First-principles data

Calculations on the (110) surface of WFePt2 in P4/mmm (7.7 Å film) with r2SCAN meta-GGA yield a mean density of states in a window of roughly ±0.2 eV centred on E_F of 0.639 states/eV per atom, a spin polarisation in the vicinity of the Fermi level of -27.09 % and a largest local spin magnetic moment μ_spin of 3.388 μ_B.

Calculations on O_i^{0} in Ti-Nb-V compound TiNbV in P4/nmm (calculated in a cell of 24 atoms) with r2SCAN+D3(BJ)-ATM yield a mean density of states in a window of roughly ±0.4 eV centred on E_F of 1.246 states/eV per atom.

With HSE06 hybrid DFT, we obtain for S_Se in a sheet of HgTeSe2 (1-in-24 replacement) a unit-cell parameter a of 3.985 Å, a lattice constant b of 6.730 Å, a z_max − z_min of the atomic positions of 2.999 Å, a mean distance between the dopant and the closest atom of 2.339 Å and a relative variation of the area per atom of -0.274 %.

Calculations on the (001) surface of Pd2Ag5 in C2/c (11.0 Å film) with HSE06 hybrid DFT yield a theoretical band gap of 0.00 eV.

With HSE06 hybrid DFT, we obtain for the (100) surface of Nb-W-Mo compound NbW4Mo in C2/m (7.8 Å slab) an electron work function of 4.40 eV.

With r2SCAN meta-GGA, we obtain for ZrRhGa in P-62m an atomic volume of 16.9 Å3/atom.

With r2SCAN meta-GGA, we obtain for Se_S^{0} (site 4 of 5) in ZnCd5S5Se in Cm (calculated in a cell of 36 atoms) an average outward displacement of the defect's nearest neighbors of 0.086 Å and a largest atomic shift in the host crystal of 0.092 Å.

With r2SCAN meta-GGA, we obtain for Ar_i^{0} in Li2BaCaP2 (lithium barium calcium phosphide) in P-3m1 (calculated in a cell of 54 atoms) a largest atomic shift in the host crystal of 0.374 Å.

Calculations on Zr_Ti in BaSrTiSe4 (barium strontium titanium selenide) in P2_1/m (1-in-4 replacement) with PBEsol+DMFT yield a max. long-lived d moment (PM state) of 0.000 μ_B and a maximum short-time (τ = 0) d-shell moment of 1.463 μ_B.

Calculations on V_Nb^{0} in Ba3Nb4O12 (barium niobium oxide) in Im-3m (calculated in a cell of 38 atoms) with DFT (PBEsol) yield a mean density of states in a window of roughly ±0.4 eV centred on E_F of 0.224 states/eV per atom.

With HSE06 hybrid DFT, we obtain for Ta_V in strontium orthovanadate in R-3m (1-in-4 replacement) (remark: doubtful: it includes the strain energy of another functional's geometry) a substitution energy E_sub of -0.26 eV.

Calculations on Mg3CdS4 (magnesium cadmium sulfide) in P-43m with PBEsol0 yield a Voigt–Reuss–Hill shear modulus of 19.70 GPa, a Hill-averaged Young's modulus of 53.52 GPa, a mixing enthalpy with respect to F-43m CdS and F-43m MgS of -1.043 meV per atom, a Poisson's ratio (Voigt–Reuss–Hill average) of 0.358, a polycrystalline P-wave velocity of 5.593 km s⁻¹ and a shear sound speed (polycrystalline) of 2.627 km s⁻¹.

With DFT-LDA, we obtain for Ta substituting for Zr (site 1 of 2) in HfZr6In in P-6m2 (16.7% Ta) a mean density of states in a window of roughly ±0.4 eV centred on E_F of 1.087 states/eV per atom.

With r2SCAN+rVV10, we obtain for La substituting for Hf in HfCl2Br2 in P2/c (1 in 6) (remark: doubtful: it includes the strain energy of another functional's geometry) a substitution energy E_sub of 0.31 eV.

With DFT (PBEsol), we obtain for BaSrCdAs2 in Cmc21 a shear sound speed (polycrystalline) of 2.147 km s⁻¹ and a Debye temperature (elastic) of 229.8 K.

With BEEF-vdW, we obtain for V_Sc^{0} in ScRh3B2 (scandium rhodium boride) in P6/mmm (calculated in a cell of 36 atoms) a mean density of states in a window of roughly ±0.4 eV centred on E_F of 0.426 states/eV per atom.